Calculated properties

1. wurtzite-structure (B4) CoO(0001) with 5.7 bridging OH per nm², standing in for the native oxide of cobalt, MoCl5 adsorbed on a full inhibitor layer of 3-hexyne (bound by hexyne + H* → C6H11*; 2.8 per nm²), less one molecule per cell,, 1.40 nm² supercell, gas pressure 10 Pa: transition-state theory on HSE06-D3(BJ)//r2SCAN+rVV10 (remark: not checked against measurements; with estimated vibrations) log₁₀ of the equilibrium fractional surface coverage of the undissociated molecule at 400 °C, reactions excluded 0.0
2. methyl-functionalized amorphous SiO$_{2}$ (model of SiOCH) with 2.8 Si-CH$_{3}$/nm² and 1.4 OH/nm², reaction O-H* + Ru(acac)2(CO)2 → O-Ru(acac)(CO)2* + Hacac (Ru(acac)2(CO)2 = bis(acetylacetonato)dicarbonylruthenium) at a full inhibitor layer of acetic acid (bound by AcOH + OH* → C2H3O2* + H2O; 0.7 per nm²), 1.45 nm² supercell, gas pressure 10 Pa: transition-state theory on ωB97M-V//r2SCAN+rVV10 (remark: not checked against measurements; from a constrained structure, not a true saddle; one patch of a glass that a learned potential made; the slab may have a lower form; the top may be a constrained point on the way into the layer; with estimated vibrations) base-10 logarithm of the reverse rate coefficient in s⁻¹ at 250 °C 8.6, base-10 logarithm of the reactive sticking coefficient, 250 °C -16.2
3. bare Cu(111), dicarbonyl(cyclopentadienyl)(ethyl)ruthenium adsorbed on a full inhibitor layer of butanethiol (bound by BuSH → C4H9S* + ½ H2; 6.1 per nm²), 1.48 nm² cell, gas at 10 Pa: transition-state theory on r2SCAN+rVV10 (remark: not checked against measurements; with estimated vibrations) log₁₀ of the equilibrium fractional surface coverage of the undissociated molecule at 250 °C, reactions excluded -11.1
4. amorphous-like RuO$_{2}$ layer on Ru(0001) with 3.8 surface OH per nm² (modelling Ru's native oxide), reaction C3H9OSi* + H2 → C3H10OSi + H* at a full inhibitor layer of (dimethylamino)trimethylsilane (bound by SiMe3(NMe2) + H* → SiC3H9* + C2H7N; 2.5 per nm²), lateral cell area: 1.57 nm²: optB88-vdW//r2SCAN+rVV10 (remark: r2SCAN+rVV10 missed its lab check on layers' densities and losses; its electronic state is in doubt; one patch of a glass that a learned potential made) reaction energy to the adsorbed products, relative to the separated reactants -0.56 eV, overall energy change of reaction from isolated reactants to isolated products 0.95 eV, ΔE$_{des}$ (gaseous product) 1.51 eV
5. amorphous HfO$_{2}$ with 6.7 OH per 100 Å² of surface, reaction [C4H9S]* + HfCpCl3 → Cl* + [C4H9S]Hf(C5H5)Cl2 (HfCpCl3 = trichloro(cyclopentadienyl)hafnium) at a full inhibitor layer of butanethiol (bound by BuSH + OH* → C4H9S* + H2O; 3.3 per nm²), lateral cell area: 1.19 nm²: HSE06-D3(BJ)//r2SCAN+rVV10 (remark: not checked against measurements; from a constrained structure, not a true saddle; one patch of a glass that a learned potential made; the constraint may raise the top; the products lie above the transition state) ΔE‡ relative to the separated reactants -0.32 eV
6. NiSi(010) (bare, space group Pnma, shortest axis b), reaction Hf(NMe2)4 → Hf(NMe2)3* + NMe2* (Hf(NMe2)4 = tetrakis(dimethylamido)hafnium) at a full inhibitor layer of butanethiol (bound by BuSH → C4H9S* + H*; 4.4 per nm²), lateral cell area: 1.13 nm²: optB88-vdW//r2SCAN+rVV10 (remark: not checked against measurements; from a constrained structure, not a true saddle; the slab has a lower form) ΔE‡ relative to the separated reactants 3.49 eV, ΔE$_{TS}$, inhibited minus uninhibited surface, each at its best site 5.49 eV
7. (0001) facet of wurtzite-type ZnO bearing 5.6 bridging hydroxyl (OH) groups per square nanometer, reaction HfCl4 → HfCl3* + Cl* at a full inhibitor layer of (dimethylamino)trimethylsilane (bound by SiMe3(NMe2) + H* → SiC3H9* + C2H7N; 2.8 per nm²), less one molecule per cell,, 1.44 nm² supercell, gas pressure 10 Pa: transition-state theory on rev-vdW-DF2//r2SCAN+rVV10 (remark: not checked against measurements; the polar slab has an unscreened field; the product can fall back, so it assumes a further step that takes 1 s; with estimated vibrations) log10(r$_{net}$ / s⁻¹) per site at 150 °C, competing reactions neglected -4.1, log10(r$_{net}$ / s⁻¹) per site at 250 °C, competing reactions neglected -3.2, log10(r$_{net}$ / s⁻¹) per site at 350 °C, competing reactions neglected -2.6
8. hydroxylated hexagonal La2O3(0001), with 10.0 OH per nm², reaction [C6H6N]* + MoCl5 → Cl* + [C6H6N]MoCl4 at a full inhibitor layer of aniline (bound by aniline + OH* → C6H6N* + H2O; 3.3 per nm²), 1.20 nm² cell, gas at 10 Pa: transition-state theory on optB88-vdW//r2SCAN+rVV10 (remark: not checked against measurements; from a constrained structure, not a true saddle; other bonds change too; the adsorbed precursor is ionized, so this holds only at about one per cell; the constraint may raise the top; the slab has a lower form; the surface has many forms, and lower ones may exist; with estimated vibrations) log10(r$_{net}$ / s⁻¹) per site at 250 °C, competing reactions neglected 4.0, log10(r$_{net}$ / s⁻¹) per site at 400 °C, competing reactions neglected 3.2, log10(r$_{net}$ / s⁻¹) per site at 550 °C, competing reactions neglected 2.4
9. bare W(110), reaction [C4H9S]* + MoCl5 → Cl* + [C4H9S]MoCl4 at a full inhibitor layer of butanethiol (bound by BuSH → C4H9S* + ½ H2; 6.1 per nm²), 1.48 nm² cell, gas at 10 Pa: transition-state theory on r2SCAN+rVV10 (remark: not checked against measurements; each molecule is taken to wait as the bound ion; from a constrained structure, not a true saddle; the adsorbed precursor is ionized, so this holds only at about one per cell; the top may be a constrained point on the way into the layer; with estimated vibrations) E$_{a}$(from adsorbed state, 400 °C) in the Arrhenius rate law 2.69 eV, log10 of the first-order pre-exponential factor for reaction of the adsorbed species in s⁻¹ at 400 °C 11.8, log10(k/s⁻¹) from the adsorbed state at 400 °C -8.4
10. bare (0001) face of ruthenium, reaction C8H10N* + H2 → PhNMe2 + H* at a full inhibitor layer of N,N-dimethylaniline (bound by PhNMe2 → C8H10N* + ½ H2; 1.9 per nm²), lateral cell area: 1.57 nm²: rev-vdW-DF2//r2SCAN+rVV10 (remark: r2SCAN+rVV10 missed its lab check on layers' densities and losses) reaction energy to the adsorbed products, relative to the separated reactants -0.67 eV, overall energy change of reaction from isolated reactants to isolated products 1.42 eV, ΔE$_{des}$ (gaseous product) 2.08 eV
11. bare TiN(100), reaction C4H7O2* → C3H7* + CO2 at a full inhibitor layer of butanoic acid (bound by nPrCOOH → C4H7O2* + ½ H2; 5.6 per nm²), 1.78 nm² cell: RPBE//r2SCAN+rVV10 (remark: r2SCAN+rVV10 missed its lab check on layers' densities and losses; a higher saddle may lie on the way) activation energy 3.52 eV
12. uncovered cubic TaN(100) in a distorted form, reaction Hf(NMe2)4 → C8H23HfN4* + H* (by C-H scission, on the surface's metal atoms; Hf(NMe2)4 = tetrakis(dimethylamido)hafnium) at a full inhibitor layer of aniline (bound by aniline → C6H6N* + ½ H2; 3.9 per nm²), less one molecule per cell,, lateral cell area: 1.54 nm²: r2SCAN+rVV10 (remark: not checked against measurements; from a constrained structure, not a true saddle; the ideal slab's distortion is peculiar to this cell) barrier height measured from the adsorbed state 1.16 eV
13. hydroxylated m-ZrO$_{2}$(-111), bridging OH coverage 4.5 nm⁻², H2 adsorbed on a full inhibitor layer of ethanol (bound by EtOH + OH* → C2H5O* + H2O; 4.5 per nm²), 1.33 nm² supercell, gas pressure 10 Pa: transition-state theory on HSE06-D3(BJ)//r2SCAN+rVV10 (remark: r2SCAN+rVV10 missed its lab check on layers' densities and losses) log₁₀ of the equilibrium fractional surface coverage of the undissociated molecule at 250 °C, reactions excluded -7.9
14. bare (0001) face of cobalt, reaction C2H3O2* + H2O → AcOH + OH* at a full inhibitor layer of acetic acid (bound by AcOH → C2H3O2* + ½ H2; 6.8 per nm²), lateral cell area: 1.47 nm²: RPBE//r2SCAN+rVV10 (remark: r2SCAN+rVV10 missed its lab check on layers' densities and losses; other bonds change too) overall energy change of reaction from isolated reactants to isolated products -1.18 eV
15. Ru(0001) (bare) versus a-Al$_{2}$O$_{3}$ with 7.2 F nm⁻², initial uptake of bis(ethylcyclopentadienyl)ruthenium with no inhibitor, precursor pressure of 10 Pa: transition-state theory on r2SCAN+rVV10 (no better than guessing on published processes) (remark: this method missed its lab check on sticking probabilities; first steps on ideal surfaces, not a film's selectivity; one patch of a glass that a learned potential made; the limits are for a further step that takes 1 s or no time; the slab has a lower form; this approach missed its lab check on selectivity; uptake on Ru(0001) may be too high; uptake on fluorinated Al2O3 may be too low) lower limit of the log₁₀ uptake-rate ratio, Ru(0001) to fluorinated Al$_{2}$O$_{3}$, at 150 °C 0.0, lower limit of the log₁₀ uptake-rate ratio, Ru(0001) to fluorinated Al$_{2}$O$_{3}$, at 250 °C 28.0, lower limit of the log₁₀ uptake-rate ratio, Ru(0001) to fluorinated Al$_{2}$O$_{3}$, at 350 °C 24.3, maximum estimated log10 of the Ru(0001) to fluorinated Al$_{2}$O$_{3}$ uptake-rate ratio at 150 °C 41.1, maximum estimated log10 of the Ru(0001) to fluorinated Al$_{2}$O$_{3}$ uptake-rate ratio at 250 °C 36.7, maximum estimated log10 of the Ru(0001) to fluorinated Al$_{2}$O$_{3}$ uptake-rate ratio at 350 °C 33.7
16. dimerized Si(100)-(2×1) slab bearing one OH per dimer along one side of the row and one H per dimer along the other, bis(cyclopentadienyl)ruthenium adsorbed, lateral cell area: 1.18 nm²: HSE06-D3(BJ)//r2SCAN+rVV10 (remark: not checked against measurements) ΔE$_{ads}$ for the molecularly adsorbed state (negative = stable) -0.88 eV